Formula & Method & Remark & log10 of the stability constant at 25 °C \\
\hline
[TiCl(H$_2$O)$_5$]3+ + Cl- = [TiCl$_2$(H$_2$O)$_4$]2+ + H$_2$O (aqueous) & PBE0-D3(BJ)/SMD//B3LYP-D4 with 12 explicit outer waters & the same calculation in ωB97M-V/SMD missed its lab check; the method's mean absolute error on like measurements is 2.2 log units & -4.5 \\